r²SCAN+rVV10 run on a shorted capacitor of polar (Pca21) Hf0.5Zr0.5O2 (111) between Ir(111) electrodes, 6 cation planes thick, ordered alloy, fcc Ir strained to fit the film, abrupt single-domain model, polarization counted from cubic fluorite, with 1/2 N added for each outermost cation at its top interface (remark: not checked against measurements) finished: shift in the average of the top and bottom electron barriers on switching the polarization from down to up = -0.35 eV, energy difference between polarization states (up minus down) = -0.15 J/m2, top-electrode voltage at which both polarization states are equally stable (to first order) = 0.25 V
LDA on r²SCAN+rVV10 geometries run on a shorted capacitor of wurtzite AlN (0001) between Pt(111) electrodes, 8 cation planes thick, fcc Pt strained to fit the film, single domain, with 1/3 F added for each outermost cation at its top interface (remark: not checked against measurements; an electrode reconstructed; an interface reacted) finished: shift in the average of the top and bottom electron barriers on switching the polarization from down to up = -0.11 eV, energy difference between polarization states (up minus down) = -0.32 J/m2